First-principles data

## YCo(CN)6 in P63/mmc, interstitial H
r²SCAN results
binding energy of an extra hydrogen atom to the host lattice: -0.92 eV
effective volume of one added hydrogen atom: 3.4 Å³
H-induced change in net cell magnetic moment (one atom added): 1 Bohr magnetons